{"compound": "orthorhombic CaTiO3(010) covered by rhombohedral LiCoO2(10-14)", "method": "r2SCAN+rVV10", "interface separation energy [J/m2]": 2.21, "shortest interfacial contact distance [Å]": 1.91, "interfacial dipole energy [eV]": -0.56}
{"compound": "Ir(001)/β-gallia-structured Ga2O3(100) stack", "method": "r2SCAN+rVV10", "interfacial separation [Å]": 2.22}
{"compound": "crystalline Ir–amorphous HfSiO4 interface, with 2 interfacial O atoms per nm²", "method": "r2SCAN with HSE06 band edges", "remark": "a learned potential made the glass; doubtful", "Schottky barrier height for holes [eV]": 3.143}
{"compound": "F as an interstitial at the interface of GeO2 on Ge(001)", "system": "1.55×10¹⁴ per cm²", "method": "r2SCAN", "remark": "a nearly equal site gives another shift; a lone dopant may differ; an idealized interface; this method failed its lab check", "dopant segregation energy (interface minus Ge bulk) [eV]": -0.94}